DFT results

crystal; case; functional; remark; C_Q(¹⁷O) [MHz]; quadrupolar asymmetry
a-InGaZnO4 (low density, 5.53 g/cc); "O atom (neighbours Zn at 1.95 Å (which has 4 O), Zn at 1.95 Å (5 O), In at 2.04 Å (5 O); 2.46 Å from the defect) at interstitial H (charge -1; as H on metal; nearest metals In at 1.7 Å, Zn at 2.7 Å, In at 2.7 Å, Zn at 3.9 Å and Ga at 3.9 Å)"; HSE06 on r2SCAN geometries; "such values missed their lab check; a learned potential made the glass; usually not the lowest form at this charge; includes a lasting rearrangement of the glass"; 4.96; 0.70